Simulation summary

Q: What does r2SCAN+rVV10 give for the band of the N-C stretch of CH3 bonded to N (mixed with the C-C stretch of CH3 bonded to C; one mode per cell) at the reacting site before the step O-Hf(NEtMe)(OH)2* + H2O → O-Hf(OH)3* + HNEtMe (earlier: Hf(NEtMe)4 binds at O-H and loses NEtMe as HNEtMe, then H2O replaces the grafted group's NEtMe with OH, releasing HNEtMe (twice)) on (101)-oriented alpha-cristobalite SiO2 with 4.9 Q3 Si-OH surface sites per nm² (1.6 nm² supercell)?
A: The d_avg of the bonds involved in the stretching mode is 1.457 Å, the Cartesian force constant of the bonded pair projected onto the bond axis is 19.3 eV/Å² and the weight of the assigned motion in the band is 41 %.

Task: estimate the rev-vdW-DF2 result for the band of the N-H stretch of hydrogen-bonded NH bonded to Hf and Si (one mode per cell) at the reacting site after the step N-H* + HfCl4 → N-HfCl3* + HCl on β-Si3N4(10-10) with 4.5 NH2/nm² and 4.5 NH/nm² (1.3 nm² supercell) (remark: the product may have lower forms).
Answer: d_avg of the bonds involved in the stretching mode 1.031 Å